Computed values

Task: estimate the r2SCAN result for an added Mn atom in a-HfSiO4 (defect charge +2, energetically preferred site of each cell, arithmetic mean over cells) (remark: this method missed its lab check; a learned potential made the glass).
Answer: nearest-neighbour distance from Mn 2.07 Å

Task: estimate the HSE06 result for interstitial Ga near the a-SiO2/a-InGaZnO4 interface (model 2) (site in a-SiO2 at 2.3 Å from interface no. 2, coordinated by 5 O in the +3 state and by 1 O in the +1 state) (remark: one site in one model; one charge is only metastable; not converged with the cell's size; an unsure charge correction; its depth differs with its charge; this method missed its lab check; includes rebonding).
Answer: ΔQ (+3/+1) 40.4 amu^½ Å

Q: What does ωB97M-V//r2SCAN+rVV10 give for the reaction Hf* + 4 F* + 4 SiI4(g) → Hf vacancy + HfI4(g) + 4 SiFI3(g) at a top Hf atom (originally bonded to 6 F) on amorphous HfOF2 (1.39 nm² cell) (remark: r2SCAN+rVV10 missed its lab check on which materials etch; one site of one small amorphous model)?
A: The overall reaction energy, normalised to the number of atoms removed is 2.12 eV.

Q: What does HSE06 on r2SCAN geometries give for interstitial Ca at the 90° Shockley partial in Si (space group Fd-3m) (Burgers vector 1/6⟨112⟩, line along ⟨110⟩, glide plane (111), core structure: glide set, with the single-period reconstruction, one defect per 15.4 Å of line) (remark: not checked against measurements)?
A: The thermodynamically stable defect charge state at the core, midgap Fermi level is 2 e, the ground-state charge of the defect in bulk material away from the dislocation, EF at the middle of the band gap is 2 e, the ε(+2/+1) − E_VBM,bulk at the core is 0.80 eV and the charge transition level ε(+2/+1) in the bulk, relative to the VBM is 0.92 eV.

Task: estimate the r2SCAN+rVV10 result for a shorted metal-ferroelectric-metal structure of Pca2_1 ZrO2(111) with Ru(0001) as top and bottom electrodes (6 cation planes thick, hcp Ru strained to fit the film, abrupt single-domain model, polarization counted from cubic fluorite, with 1/2 O added for each outermost cation at its top interface, polarized away from the top interface) (remark: not checked against measurements; includes any change in the interface's reconstruction).
Answer: O insertion energy at the stoichiometric interface (μO from O2 at 0 K, no correction applied) -2.53 eV per O added

Task: estimate the HSE06-D3(BJ)//r2SCAN+rVV10 result for the etch step HCl(g) → Cl (on 1 In) + H (on 1 P) (HCl splitting its H-Cl bond, starting over In and P) on clean InP(110) (1.47 nm² surface cell) (remark: its k-points omit Γ, so the gap may be too wide).
Answer: calculated electronic gap of the starting thin slab model, counting surface states 2.24 eV, energy of the highest occupied state of the initial slab, referenced to vacuum -5.86 eV, energy of the lowest unoccupied state of the initial slab, referenced to vacuum -3.61 eV and calculated energy gap Eg of the thin slab with its surface states after reaction, before product desorption 2.24 eV

Q: What does optB88-vdW on rev-vdW-DF2 geometries give for an ordered monolayer of the phosphonic acid C11H25O4P (R-PO(OH)2 → RPO3H* + ½ H2, R = 11-hydroxyundecyl) on bare Ni(111) surface (remark: this kind of calculation missed its lab check)?
A: The optimal packing density among 3.21, 3.85 and 4.81 (lowest energy per molecule) is 4.81 molecules/nm².

Q: What does HSE06 give for a Si dangling bond (backed by two Si and one Ge, a model of the Pb1 centre) near the interface of SiO2 on Si0.75Ge0.25(001) strained to Si (1.0 Å into the Si0.75Ge0.25 from interface 1, total charge +1, reaction: Si-F → bare Si + F in a nearby bond) (remark: one path at one site in one model; the bonds that change differ from those named; the products have a lower arrangement; not checked against measurements)?
A: The ETS − EFS is 0.06 eV.

Q: What does DD-r2SCAN give for N on O's site next to interstitial Zn in wurtzite ZnO (space group P63mc) (in its lowest form at each charge) (remark: not checked against measurements)?
A: The charge-state +1 relaxation volume, Fermi level pinned to the valence band edge is 12.9 Å³, the relaxation volume in charge state +1 with the Fermi level at the conduction band minimum is 15.4 Å³, the strain derivative of the defect formation energy, dE_f/dε, for biaxial tension in the (001) plane, q = +1, EF at the VBM is -127 meV/%, the strain derivative of the defect formation energy for uniaxial stress along [100] (tensile strain positive), charge state +1, EF at the VBM, minimum over defect orientations is -58 meV/% and the max. dE_f/dε over orientations (uniaxial stress ∥ [100], tensile ε > 0, q = +1, EF = E_VBM) is -17 meV/%.

Q: What does r2SCAN+rVV10 give for the reaction Si-O + H2S → Si-SH + H-O of one molecule with one Si-O bond in Si32C16O48H32 model of organosilicate glass (SiCOH) in which one bridge in four is CH2 (one bond chosen as representative, 1.63 Å long, coordination 4 O at the attacked Si and 2 Si at the leaving O, angle at that O 144°) (remark: this method missed its lab check on reaction energies; the glass is a bond-switching model)?
A: The ΔrG at 25 °C and gas partial pressures of 1 bar each is 2.56 eV, the ΔrG at 400 °C and gas partial pressures of 1 bar each is 3.16 eV and the ΔrG at 900 °C and gas partial pressures of 1 bar each is 3.89 eV.

Task: estimate the PBE0-D3(BJ) on r2SCAN+rVV10 geometries result for the reaction Si-O + H2S → Si-SH + H-O of one molecule with one Si-O bond in amorphous Si40O40N18C10H14 cell representing SiOCN with 11 at.% H (breaking one 1.63 Å bond, chosen for its low saddle-point energy, between an attacked Si with 4 O ligands and a leaving O linking 2 Si at an angle of 156°) (remark: the glass is a bond-switching model).
Answer: calculated electronic gap of the cell at k = 0 before the gas molecule enters 6.46 eV, calculated Γ-point band gap of the supercell in the pre-reaction complex 6.30 eV, calculated Γ-point band gap of the cell at the transition state 6.35 eV and calculated HOMO–LUMO gap of the product cell at Γ 6.29 eV

Task: estimate the r2SCAN+rVV10 with HSE06 band edges result for a Pd interstitial (Pd_{i}) in Ge4Se3S (space group #2) (ordered phase of the alloy, optimal growth conditions for incorporation, Pd chemical potential -0.94 eV relative to its elemental reference) (remark: a lower state may be missing; the defect may not keep this charge in a larger cell; not checked against measurements).
Answer: defect formation energy at the valence band maximum (q = +3) 1.40 eV